Calculated properties

- BaLu$_{2}$O$_{3}$ in P$\bar{3}$m1, trigonal: DFT (PBEsol) formation energy -2.82 eV per atom
- In$_{3}$GaSb$_{2}$As$_{2}$ in P3m1, trigonal: mBEEF formation energy -0.21 eV per atom
- Mg$_{2}$Pb$_{4}$S$_{5}$Se in Pmm2, orthorhombic: r2SCAN meta-GGA formation energy -0.94 eV per atom
- Ca$_{2}$PdInN in P4/mmm, tetragonal: HSE06 hybrid DFT formation energy -0.44 eV per atom
- Cd$_{3}$SSe$_{2}$ in Immm, orthorhombic: HSE06 hybrid DFT (remark: doubtful: it includes the strain energy of another functional's geometry) formation energy -0.62 eV per atom
- rhombohedral IrMnBr6 in #148: r2SCAN meta-GGA formation energy -0.72 eV per atom
- La2Ni3Ga in P-6m2: HSE06 hybrid DFT (remark: doubtful: it includes the strain energy of another functional's geometry) formation energy -0.39 eV per atom
- Ni$_{2}$Cl$_{5}$F$_{3}$ in Cm, monoclinic: DFT (PBEsol) (remark: not the ground state) formation energy -0.69 eV per atom
- MnCo$_{4}$Ga$_{3}$ in R$\bar{3}$m, rhombohedral: SevenNet-0 (machine-learned potential) formation energy -0.27 eV per atom
- AuLi$_{3}$ in Pm$\bar{3}$m, cubic: RPA@PBEsol (remark: doubtful: it includes the strain energy of another functional's geometry) formation energy -0.32 eV per atom
- RbAgSeTe2 in C2/c: DFT-LDA (remark: doubtful: it includes the strain energy of another functional's geometry) formation energy -0.33 eV per atom
- SrNiSi in P4/nmm, tetragonal: MACE-MPA-0 (machine-learned potential) formation energy -0.48 eV per atom
- WRh$_{2}$ in Cmcm, orthorhombic: DFT (PBEsol) formation energy -0.24 eV per atom
- tetragonal Cd2NiRh in #123: HSE06 hybrid DFT formation energy -0.12 eV per atom
- Zr$_{2}$AuCu in I4/mmm, tetragonal: HSE06 hybrid DFT formation energy -0.23 eV per atom
- α-AuTi3 in Pm-3m: DFT (PBEsol) formation energy -0.28 eV per atom
- HgPbSSe in P63mc: PET-OMat-S (machine-learned potential) formation energy -0.24 eV per atom
- Al3GaSb3P in R3m: r2SCAN meta-GGA formation energy -0.31 eV per atom
- Zr2AlN in R-3m: HSE06 hybrid DFT formation energy -1.14 eV per atom
- Mg$_{2}$NiPd in Fm$\bar{3}$m, cubic: DFT (PBEsol) formation energy -0.38 eV per atom
- KAuH$_{3}$ in I4/mmm, tetragonal: r2SCAN meta-GGA formation energy -0.24 eV per atom
- V$_{4}$AuCuC$_{2}$ in P$\bar{6}$m2, hexagonal: SCAN (remark: doubtful: it includes the strain energy of another functional's geometry) formation energy -0.37 eV per atom
- Fe$_{3}$PdC in Pm$\bar{3}$m, cubic: SCAN formation energy 0.02 eV per atom
- LiInAs in P$\bar{3}$m1, trigonal: DFT (PBEsol) formation energy -0.41 eV per atom